orthorhombic Na2AgAlP2 (space group No. 72) | r2SCAN+rVV10 | modulus of rigidity (G): 29 GPa | E: 73 GPa
orthorhombic La6AlSi2 (space group No. 71) | r2SCAN | modulus of rigidity (G): 23 GPa | E: 59 GPa
tetragonal Hf4TaOs5 (space group No. 123) | r2SCAN | modulus of rigidity (G): 122 GPa | E: 314 GPa
tetragonal Ag2CuSbTe4 (space group No. 121) | r2SCAN+rVV10 | modulus of rigidity (G): 12 GPa | E: 33 GPa
Ho3Ru2Ge3 (space group Cmcm) | r2SCAN | modulus of rigidity (G): 62 GPa | E: 158 GPa
orthorhombic InTa2Se2S2 (space group No. 44) | r2SCAN | modulus of rigidity (G): 27 GPa | E: 69 GPa
monoclinic Cu16Cd7Sn8WTe16S16 (space group No. 8) | r2SCAN+rVV10 | modulus of rigidity (G): 19 GPa | E: 51 GPa
cubic In2V2O7 (space group No. 227) | r2SCAN | modulus of rigidity (G): 60 GPa | E: 165 GPa
tetragonal V3PdCu (space group No. 107) | r2SCAN | modulus of rigidity (G): 56 GPa | E: 151 GPa
cubic AlSi28C3 (space group No. 217) | r2SCAN | modulus of rigidity (G): 63 GPa | E: 157 GPa
L12 Zr3Al | r2SCAN | modulus of rigidity (G): 59 GPa | E: 149 GPa [lab value: Young's modulus 135 GPa (L1_2)]
pyrite-type RuSe2 | r2SCAN | modulus of rigidity (G): 103 GPa | E: 252 GPa
triclinic Sr7W16AsO48 (space group No. 1) | r2SCAN+U | modulus of rigidity (G): 37 GPa | E: 97 GPa
orthorhombic PbO2 (space group No. 62) | r2SCAN | modulus of rigidity (G): 41 GPa | E: 110 GPa
Heusler YbAu2In | r2SCAN+rVV10 | modulus of rigidity (G): 23 GPa | E: 63 GPa
orthorhombic MgZnSnO4 (space group No. 74) | r2SCAN+rVV10 | modulus of rigidity (G): 75 GPa | E: 195 GPa
rhombohedral Na2Pb3Br8 (space group No. 166) | r2SCAN+rVV10 | modulus of rigidity (G): 4 GPa | E: 11 GPa
VMo7Br16Cl8 (space group Cm) | r2SCAN+U+rVV10 | modulus of rigidity (G): 6 GPa | E: 15 GPa
alpha-Gd | r2SCAN+rVV10 | modulus of rigidity (G): 26 GPa | E: 64 GPa [lab value: shear modulus 22.2 GPa (300 K), Young's modulus 54.8 GPa (α (hcp), 300 K)]
monoclinic NdBrF2 (space group No. 11) | r2SCAN+rVV10 | modulus of rigidity (G): 27 GPa | E: 71 GPa
orthorhombic Sc2Zn3Si (space group No. 26) | r2SCAN | modulus of rigidity (G): 71 GPa | E: 171 GPa
tetragonal Sc4SbTe4 (space group No. 87) | r2SCAN+rVV10 | modulus of rigidity (G): 36 GPa | E: 88 GPa
monoclinic IrAl31Bi16Sb16 (space group No. 5) | r2SCAN+rVV10 | modulus of rigidity (G): 26 GPa | E: 66 GPa
tetragonal ordered Ba0.5Ca0.5Te2 (space group No. 97) | r2SCAN+rVV10 | modulus of rigidity (G): 13 GPa | E: 36 GPa
hexagonal Hf3Ru3GeAs2 (space group No. 189) | r2SCAN | modulus of rigidity (G): 93 GPa | E: 243 GPa
rhombohedral Ag3Tl3P2 (space group No. 166) | r2SCAN+rVV10 | modulus of rigidity (G): 9 GPa | E: 25 GPa
tetragonal La5Ga2Bi (space group No. 140) | r2SCAN+rVV10 | modulus of rigidity (G): 23 GPa | E: 58 GPa
orthorhombic SrCa2CdO4 (space group No. 65) | r2SCAN | modulus of rigidity (G): 61 GPa | E: 156 GPa
cubic RhSbTe (space group No. 198) | r2SCAN+rVV10 | modulus of rigidity (G): 75 GPa | E: 185 GPa
monoclinic In4Se3S2 (space group No. 12) | r2SCAN+rVV10 | modulus of rigidity (G): 11 GPa | E: 27 GPa
orthorhombic NbTe3 (space group No. 63) | r2SCAN+D4 | modulus of rigidity (G): 25 GPa | E: 62 GPa
tetragonal YNiBC (space group No. 129) | r2SCAN | modulus of rigidity (G): 94 GPa | E: 239 GPa